Calculated properties

| Crystal | Symmetry | System | Functional | Remark | Isotropic ⁹¹Zr HFCC [MHz] |
|---|---|---|---|---|---|
| monoclinic ZrO2 | P21/c | Ca on Zr's site, charge -1, spin 1/2, about C1 symmetry, nucleus: Zr with 7 O at 2.04 to 2.24 Å, 2.12 Å from the atom with the most spin | PBEsol on HSE06 geometries | this charge is never the stable one; the isotropic part is numerically unsure by about 3 MHz; the isotropic part lacks core polarization | 8.56 |
| HfZrO4 | Pc | Ti on Hf's site next to Y on Hf's site, polar orthorhombic phase, Hf and Zr in alternate (001) planes, charge 0, spin 1/2, about C1 symmetry, nucleus: Zr with 7 O at 2.03 to 2.25 Å, 3.18 Å from the atom with the most spin | r2SCAN on HSE06 geometries | hardly checked against measurements for such a metal; a lower, rearranged state exists; the isotropic part is numerically unsure by about 3 MHz; the isotropic part lacks core polarization; in a test radical the isotropic part was over 25% off the all-electron value | 2.48 |